{"formula": "Hf10Ga6C", "sg": "P-31m", "case": "(11-20) surface, 7.9 Å film", "xc": "HISS", "remark": "doubtful: it includes the strain energy of another functional's geometry", "surface formation energy [J m-2]": 2.2}
{"formula": "triclinic BaRu₂O₈", "sg": "P1̄, triclinic", "case": "N replacing O (site 3 of 3), on 1 of 24 sublattice sites", "xc": "GAM", "remark": "doubtful: it includes the strain energy of another functional's geometry", "substitution energy E_sub [eV]": 2.3}
{"formula": "Cs4AsP5", "sg": "Cm", "xc": "DFT-r2SCAN", "remark": "doubtful: the cell and its end members may not have kept one structure", "mixing enthalpy with respect to Fmmm Cs₂As₃ and Fmmm Cs₂P₃ [meV atom⁻¹]": 10.07}
{"formula": "rhombohedral Rh₃In₄", "sg": "R3̄m, rhombohedral", "xc": "r2SCAN+SOC", "V/N [A^3/atom]": 18}
{"formula": "hexagonal Hf₄CuGaC₂", "sg": "P6̄m2, hexagonal", "case": "Zn replacing Cu, on 1 of 4 sublattice sites", "xc": "r2SCAN+rVV10", "substitution energy E_sub [eV]": -0.4}
{"formula": "monoclinic In₆NPAs₄", "sg": "C2, monoclinic", "xc": "BEEF-vdW", "theoretical gap between the highest occupied and lowest unoccupied levels [eV]": 0.028}
{"formula": "tetragonal Fe₄Pd₅", "sg": "I4/mmm, tetragonal", "xc": "PBEsol+DMFT", "largest persistent d-electron local moment in the paramagnet [μB]": 2.661, "largest instantaneous d-shell magnetic moment [μB]": 2.855}
{"formula": "tetragonal Ag₂Al", "sg": "P4/nmm, tetragonal", "xc": "PET-OMAD-S (machine-learned potential)", "V/N [A^3/atom]": 16}
{"formula": "tetragonal Cs₂AuMnBr₆(1 0 0) slab", "sg": "I4/mmm, tetragonal", "case": "15.4 Å slab", "xc": "HLE16", "maximum local spin moment [μB]": 4.341}
{"formula": "orthorhombic W₅Ag₃(1 0 0) slab", "sg": "Immm, orthorhombic", "case": "8.3 Å slab", "xc": "DFT-HSE06", "remark": "doubtful: it includes the strain energy of another functional's geometry", "surface formation energy [J m-2]": 2.6}
{"formula": "trigonal Ga₄NP₂As(112̄0) slab", "sg": "P3m1, trigonal", "case": "7.4 Å slab", "xc": "DFT-HSE06", "electron affinity χ [eV]": 3.8}
{"formula": "tetragonal Cs₂NiBr₅", "sg": "I4mm, tetragonal", "xc": "HLE16", "electron effective mass [mₑ]": 3.27}
{"formula": "monoclinic Co₃Se₄", "xc": "rev-vdW-DF2", "total magnetic moment per atom [μB per atom]": 0.2}
{"formula": "rhombohedral InSnBr₃(112̄0) slab", "sg": "R3c, rhombohedral", "case": "8.0 Å slab", "xc": "DFT-HSE06", "theoretical bandgap energy [eV]": 3.0}
{"formula": "tetragonal Ca₂Pt₃NiGe₄", "sg": "P4̄m2, tetragonal", "case": "neutral Pt monovacancy (4-fold site), supercell of 30 atoms", "xc": "DFT-PBEsol", "mean density of states in a window of roughly ±0.4 eV centred on EF [states/eV per atom]": 0.495}
{"formula": "orthorhombic ordered Hf₃Al₀.₅In₀.₅P", "sg": "Amm2, orthorhombic", "xc": "MACE-MPA-0 (machine-learned potential)", "shear modulus (VRH average) [GPa]": 42.17, "VRH Young's modulus [GPa]": 112.2, "maximum zone-centre vibrational frequency of the computational cell [1/cm]": 379.3, "mixing enthalpy with respect to Cmcm Hf₃AlP and Cmcm Hf₃InP [meV atom⁻¹]": -1.620, "Hill-averaged Poisson ratio": 0.330, "longitudinal wave velocity of the polycrystalline aggregate [km s⁻¹]": 3.977}
{"formula": "PtNi2Te3S3", "sg": "R3", "xc": "rev-vdW-DF2", "V/N [A^3/atom]": 19}
{"formula": "WRu₅", "case": "(101̄0)-oriented film, approximately 8 Å in thickness, {11-20}-oriented in the parent hexagonal frame, copper in place of the outermost ruthenium", "xc": "DFT-HSE06", "work function Φ [eV]": 5.0}
{"formula": "rhombohedral Mg₈ScPt₆", "sg": "R3̄, rhombohedral", "xc": "PET-OMAD-S (machine-learned potential)", "C44 [GPa]": 38.13, "Hill-averaged Poisson ratio": 0.310, "longitudinal wave velocity of the polycrystalline aggregate [km s⁻¹]": 4.141, "isotropic aggregate VS [km s⁻¹]": 2.171, "elastic-constant Debye temperature TD [K]": 273.6}
{"formula": "Y4AlS3", "sg": "Cmmm", "case": "O substituting for S (site 2 of 2), 1 in 12", "xc": "DFT-r2SCAN", "substitution energy E_sub [eV]": -0.6}
{"formula": "tetragonal Co₈Cu", "sg": "I4/mmm, tetragonal", "xc": "DFT-HSE06", "remark": "doubtful: it includes the strain energy of another functional's geometry", "formation energy per atom [eV per atom]": -0.1}
{"formula": "tetragonal Zr₄CuSe₄S₄", "sg": "I4̄m2, tetragonal", "xc": "DFT (LDA)", "mean density of states in a window of roughly ±0.4 eV centred on EF [states/eV per atom]": 0.319}
{"formula": "tetragonal Rb₂HgGeSe₄", "sg": "I4̄2m, tetragonal", "xc": "DFT-PBEsol", "C13 [GPa]": 8.73, "C33 [GPa]": 67.18, "C44 [GPa]": 6.24, "Hill-averaged Poisson ratio": 0.301, "longitudinal wave velocity of the polycrystalline aggregate [km s⁻¹]": 2.531, "isotropic aggregate VS [km s⁻¹]": 1.349}
{"formula": "Li4UO5", "sg": "I4/m", "case": "(110) surface, 4.7 Å film", "xc": "DFT-r2SCAN", "valence band maximum below the vacuum level [eV]": 5.4}